Calculated properties

Calculations on ScZr$_3$Mo$_8$ (R3m, No. 160) with r2SCAN meta-GGA yield a colour CIELAB (L*) of 85, a colour CIELAB (a*) of -2, a colour CIELAB (b*) of 3 and a colour CIELAB (C*) of 3. Calculations on CsAg$_2$MnCl$_6$ (P-1, No. 2) with r2SCAN+U+rVV10 yield a field gradient Vzz (Cs) of -6.99 ×10²¹ V/m², a field gradient's asymmetry (Cs) of 0.27, a quadrupole coupling size (Cs) of 0.579 MHz, a highest NQR line (Cs) of 0.123 MHz, a field gradient Vzz (Ag) of -2.74 ×10²¹ V/m² and a field gradient's asymmetry (Ag) of 0.57. With r2SCAN meta-GGA, we obtain for scheelite-type CsTcO4 (I41/a) a density of 3.83 g/cm³. With r2SCAN meta-GGA, we obtain for LaAgAl$_2$Si (I4mm, No. 107) (remark: metallic, and in good metals electrons carry most of the heat) a bulk over shear modulus of 1.99, a longitudinal sound speed of 5.21 km/s, a transverse sound speed of 2.86 km/s, a mean sound speed of 3.19 km/s, a Debye temperature of 349 K and a minimum lattice thermal conductivity of 0.82 W/(m K). Calculations on CsCl-type UAs with r2SCAN meta-GGA yield an interband ε2 (3 eV) of 12 and an interband ε2 (5 eV) of 13. With r2SCAN meta-GGA, we obtain for SrB2TeO6 (R-3) an electron effective mass of 0.98 electron masses. With r2SCAN meta-GGA, we obtain for UFe4Al8 (I4/mmm) a magnetic moment of 0.2 μB per atom. Calculations on Ba$_4$Ru$_2$WO$_{12}$ (R3m, No. 160) with r2SCAN meta-GGA yield a Curie temperature of 86 K, a mean field temperature of 255 K, a Curie Weiss temperature of -391 K and a magnon bandwidth of 43 meV. With r2SCAN meta-GGA, we obtain for Sr4Pd3Si (Pmm2) an absorption of a small sphere in water (400 to 700 nm) of 25 μm²/μm³ and an absorption of a small sphere in water (700 to 1350 nm) of 7.7 μm²/μm³. With r2SCAN meta-GGA, we obtain for LaRuPO (P4/nmm, No. 129) (remark: metallic, and in good metals electrons carry most of the heat) a bulk over shear modulus of 2.13, a longitudinal sound speed of 5.22 km/s, a transverse sound speed of 2.80 km/s, a mean sound speed of 3.13 km/s, a Debye temperature of 359 K and a minimum lattice thermal conductivity of 0.90 W/(m K). With r2SCAN meta-GGA, we obtain for La$_3$PtAg (P-1, No. 2) a states at the Fermi level per eV per atom of its element (La 5d) of 1.05, a states at the Fermi level per eV per atom of its element (La 4f) of 0.12, a states at the Fermi level per eV per atom of its element (Pt 5d) of 0.14 and a states at the Fermi level per eV per atom of its element (Ag 4d) of 0.057. With r2SCAN meta-GGA, we obtain for SrZn$_5$Ga$_7$ (Imm2, No. 44) a wavelength (dip in reflectance) of 500 nm and a reflectance (dip in reflectance) of 79 %. With r2SCAN meta-GGA, we obtain for Y$_4$Ga$_2$N (I4/mmm, No. 139) a reflectance (450 nm) of 40 %, a reflectance (550 nm) of 44 %, a reflectance (633 nm) of 47 % and a reflectance (650 nm) of 50 %. Calculations on Ra$_2$AmMoO$_6$ (Fmmm, No. 69) with HSE06 hybrid DFT yield a calculated band gap of 1.1 eV. With r2SCAN+rVV10, we obtain for Tl2PdCl4 (P4/mmm) an electron effective mass of 0.94 electron masses. With r2SCAN+rVV10, we obtain for Cr2GeTe6 (P-31m) a states at the Fermi level per eV per atom of its element (Cr 3d) of 0.22, a states at the Fermi level per eV per atom of its element (Ge 4s) of 0.10, a states at the Fermi level per eV per atom of its element (Ge 4p) of 0.15, a states at the Fermi level per eV per atom of its element (Te 5s) of 0.014 and a states at the Fermi level per eV per atom of its element (Te 5p) of 0.55. With r2SCAN meta-GGA, we obtain for Co$_3$Ge$_2$Si (P1, No. 1) a magnetic moment of 0.0 μB per atom. Calculations on PmZnSbO (P4/nmm, No. 129) with r2SCAN shifted to the HSE06 gap yield a refractive index at long wavelengths of 3.22, an electronic permittivity of 10.4, a refractive index at 589 nm of 3.74, a birefringence at long wavelengths of 0.148, a birefringence at 589 nm of 0.317 and an onset of direct absorption at 1 per μm of 2.55 eV. With r2SCAN+rVV10, we obtain for Fr$_2$MnTe$_2$S$_6$ (P-3c1, No. 165) a mean Bader basin volume (Fr) of 41.4 Å³, a mean Bader basin volume (Mn) of 11.8 Å³, a mean Bader basin volume (Te) of 25.8 Å³ and a mean Bader basin volume (S) of 31.3 Å³. Calculations on Ba$_2$ZnNpO$_6$ (Fm-3m, No. 225) with r2SCAN+U yield a magnetic moment of 0.0 μB per atom. With r2SCAN meta-GGA, we obtain for Fr$_3$Mn$_2$Cl$_8$ (C2/m, No. 12) a mean field temperature of 75 K and a Curie Weiss temperature of 75 K. Calculations on CsNaPaS$_3$ (P2$_1$/m, No. 11) with r2SCAN+rVV10 yield a field gradient Vzz (Cs) of -15.3 ×10²¹ V/m², a field gradient's asymmetry (Cs) of 0.03, a quadrupole coupling size (Cs) of 1.27 MHz, a highest NQR line (Cs) of 0.271 MHz, a field gradient Vzz (Na) of -0.97 ×10²¹ V/m² and a field gradient's asymmetry (Na) of 0.73. Calculations on LuNiSi$_3$ (Cmmm, No. 65) with r2SCAN meta-GGA yield a permittivity at 633 nm (ε1) of 8.2 and a permittivity at 633 nm (ε2) of 20. With r2SCAN meta-GGA, we obtain for Ba2EuCmO6 (Fm-3m) an electron effective mass of 0.43 electron masses. With r2SCAN meta-GGA, we obtain for Hf3Pd5 (P4/mmm) a volume of 17 Å³ per atom. With r2SCAN meta-GGA, we obtain for Sm$_3$Mn$_4$Sn$_4$ (Immm, No. 71) a plasma frequency of 1.77 eV, a rms Fermi velocity of 2.22 ×10⁵ m/s, a resistivity times mean free path of 38.4 ×10⁻¹⁶ Ω m², a lowest plasma frequency of 1.59 eV, a highest plasma frequency of 1.86 eV and a resistivity times mean free path along best axis of 35.1 ×10⁻¹⁶ Ω m². With r2SCAN meta-GGA, we obtain for Cd2RhF8 (C2/m) an electron effective mass of 11.00 electron masses. With r2SCAN meta-GGA, we obtain for Mn$_2$Ga$_3$ (P-3m1, No. 164) a shear modulus of 50.8 GPa, a Young's modulus of 125 GPa, a Poisson ratio of 0.23, a density of 6.63 g/cm³, a hydrostatic bulk modulus of 77.6 GPa and a universal anisotropy index of 0.97. Calculations on CsTe2O6 (Fd-3m) with r2SCAN meta-GGA yield a mean Bader basin volume (Cs) of 35.9 Å³, a mean Bader basin volume (Te) of 9.5 Å³ and a mean Bader basin volume (O) of 14.6 Å³. With HSE06 hybrid DFT, we obtain for Li$_2$Mn$_2$Br$_7$ (C2/m, No. 12) a calculated least direct gap of 0.92 eV. With r2SCAN+rVV10, we obtain for Ba(H$_2$PO$_2$)$_2$ (Ccce, No. 68) an electron effective mass of 0.78 electron masses. Calculations on NaPbClF$_2$ (Cmcm, No. 63) with HSE06 hybrid DFT yield a calculated band gap of 5.3 eV.